Simulation summary

With HSE06, we obtain for monoclinic La2LuAlO6 (C2/m) a calculated band gap of 5.30 eV.